DFT results

Formula  Space group  System  Method  Remark  Result
amorphous InGaZnO$_4$ quenched at 3 K/ps  -  In atom (bonded to 5 O; 3.03 Å from the defect) at interstitial H (charge +1; as a hydroxyl; nearest metals Ga at 2.3 Å, Ga at 2.7 Å, In at 2.8 Å, Zn at 2.9 Å and In at 3.0 Å)  DFT (r2SCAN)  not checked against measurements; a learned potential made the glass; includes a lasting rearrangement of the glass; without the cell's charged background, about 0.2 eV higher per unit of positive charge; with the core hole its sign may differ  initial-state ΔBE(In 1s) vs. the In mean in the defect-free film -0.06 eV; initial-state chemical shift of the In 1s XPS binding energy from the same atom's defect-free value 0.04 eV
alpha-quartz SiO$_2$  P3$_2$21  vanadium on the silicon site, charge -1, spin 1, about C2 symmetry, nucleus: O with 2 Si at 1.60 to 1.63 Å, 3.56 Å from the atom with the most spin, mean of 4 alike  DD-PBE0 on HSE06 geometries  -  isotropic hyperfine interaction with the oxygen-17 nucleus -0.23 MHz; anisotropic ¹⁷O hyperfine coupling constant b (A∥ = a + 2b) -0.23 MHz; ¹⁷O NQCC -5.50 MHz; spin-up minus spin-down electron count in the atom's Voronoi cell 0.000 electrons
the reaction CH3C(O)2CHC(CH3)O* → CH3C(CH)O* + CH3C(O)O* on Ru(0001)  -  -  harmonic transition-state theory on rev-vdW-DF2  this method missed its lab check on barriers  decadic logarithm of the forward rate coefficient in s⁻¹ at 200 °C 9.8; decadic logarithm of the forward rate coefficient in s⁻¹ at 300 °C 10.5; decadic logarithm of the forward rate coefficient in s⁻¹ at 400 °C 11.0; log10 of the reverse rate coefficient in s⁻¹ per surface site at 300 °C, for unit coverages of the reacting species -1.9